crystal; case; theory; remark; result
initially bare monoclinic HfO2(-111), then modified (O replaced by S: 6.9 per nm²); recoil ejection of HfS from the surface, kick along the outward normal to the group HfS as a whole with ligands that it shared with its neighbours, which has 4 Hf-S and 1 S-Hf bonds to the surface and whose Hf lies 1.21 Å below the highest atom, 1.31 nm² cell at 0 K; r2SCAN molecular dynamics; "not checked against measurements; the threshold for a recoil of one of its atoms alone could be quite different"; recoil threshold Eth, Hf removed as HfS₃ 16.2 eV
clean TiN(100) after substituting O for N at 8.4 nm⁻²; recoil ejection of TiO3 from the surface, collective kick of the TiO₃ unit (shared ligands in) along the surface normal, outward, 2 Ti–N and 12 O–Ti bonds to the surface, Ti at −0.36 Å relative to the highest atom, 0.71 nm² cell, 0 K; r2SCAN molecular dynamics; "not checked against measurements; the threshold for a recoil of one of its atoms alone could be quite different"; recoil threshold Eth, Ti removed as TiO₂ 22.8 eV
silicon (100) (clean p(2×2) asymmetric-dimer starting surface, HCl uptake 6.8 nm⁻²); recoil ejection of Si2HCl3 from the surface, whole Si₂HCl₃ group kicked along the outward surface normal, 2 Si–Si bonds to the surface, group's Si atom 3.16 Å below the topmost atom, 1.18 nm² cell, 0 K; r2SCAN molecular dynamics; "this method missed its lab check on differences between elements' cohesive energies; a weaker kick already tears the group apart; the threshold for a recoil of one of its atoms alone could be quite different"; "recoil ejection threshold 22.6 eV; recoil threshold in units of the frozen-atom removal energy 4.53"